Simulation summary

[TPSS] orthorhombic CoNiZr2 in Amm2, #38, [001] axis strained by -3%, remaining dimensions unchanged: N(E) within ~0.2 eV of E_F = 0.822 states/eV per atom, average electron speed at the Fermi level = 3.109 10⁵ m/s
[r²SCAN] La6FeCoSn2 in I4mm, -2% uniaxial strain along [100]: N(E) within ~0.2 eV of E_F = 0.586 states/eV per atom
[SevenNet-l3i5 (machine-learned potential)] orthorhombic MgSb2 in Cmce, #64: G_H = 15.00 GPa, Hill Young's modulus E_H = 40.11 GPa, Poisson's ratio (Voigt–Reuss–Hill average) = 0.337, longitudinal wave velocity of the polycrystalline aggregate = 3.444 km/s, isotropic aggregate V_S = 1.707 km/s, Debye temperature (elastic) = 186.1 K
[HSEsol] tetragonal CuF2Sn2Te2 in P-4m2, #115: calculated band-gap energy = 0.00 eV
[rSCAN] CrPt6Bi in P4/mmm: net spin moment = 0.48 Bohr magnetons per atom
[GGA-PBEsol] orthorhombic Co6TaTi5 in Cmmm, #65, 20 GPa: a-axis length = 3.905 Å, b lattice parameter = 11.75 Å, unit-cell edge length c = 6.135 Å, density = 9.129 g/cm³, average nearest-neighbor distance ⟨d_NN⟩ = 2.445 Å, d_min(Ti–first shell) = 2.404 Å
[MACE-MPA-0 (machine-learned potential)] rhombohedral Rh6Ti7 in R-3m, #166: compression modulus = 171 GPa
[LAK] Ta2WB6 in R-3m, -2% uniaxial strain along [11-20]: N(E) within ~0.2 eV of E_F = 0.321 states/eV per atom
[HSE06] tetragonal CuO4Pt in I4_1md, #109: calculated band-gap energy = 0.00 eV
[MACE-MPA-0 (machine-learned potential)] rhombohedral F6HgPb in R-3, #148 (remark: doubtful: it relaxed to a cell whose proportions differ from the given one's by over 8%): volume per atom = 17.4 Å3/atom
[MACE-MPA-0 (machine-learned potential)] orthorhombic Co3FeMnNi3 in Cccm, #66, +2% biaxial strain in (001), no Poisson relaxation: strain-induced change in total energy = 10.54 meV/atom, average in-plane stress (tensile positive) = 7.139 GPa
[SOGGA] hexagonal KNaPRb in P6_3mc, #186: formation enthalpy = -0.20 eV atom⁻¹